Calculated properties

When a 5-layer stack of WSe2 in AbA CaC BcB AbA BaB stacking (stacking order: bottom → top, anions: uppercase) is calculated with optB86b-vdW (remark: not checked against measurements), the mean electrostatic potential at layer 2's atoms minus layer 1's (from the bottom) is 58.6 mV, the mean electrostatic potential at layer 3's atoms minus layer 2's (from the bottom) is 50.9 mV, the mean electrostatic potential at layer 4's atoms minus layer 3's (from the bottom) is 50.0 mV and the mean electrostatic potential at layer 5's atoms minus layer 4's (from the bottom) is -8.3 mV.
When a 4-layer stack of MoS2 in AbA BcB CbC BcB stacking (sites lettered from the bottom, anions in capitals) is calculated with DFT (LDA) (remark: not checked against measurements), the mean electrostatic potential at layer 2's atoms minus layer 1's (from the bottom) is -68.8 mV, the mean electrostatic potential at layer 3's atoms minus layer 2's (from the bottom) is -2.6 mV and the mean electrostatic potential at layer 4's atoms minus layer 3's (from the bottom) is -12.9 mV.
We ran HSE06 on r2SCAN+rVV10 geometries on a 5-layer stack of WS2 in AbA BcB CbC BcB CaC stacking (sites lettered from the bottom, anions in capitals) (remark: not checked against measurements) and found that its mean electrostatic potential at layer 2's atoms minus layer 1's (from the bottom) is -42.2 mV, its mean electrostatic potential at layer 3's atoms minus layer 2's (from the bottom) is -0.4 mV, its mean electrostatic potential at layer 4's atoms minus layer 3's (from the bottom) is 0.1 mV and its mean electrostatic potential at layer 5's atoms minus layer 4's (from the bottom) is -54.5 mV.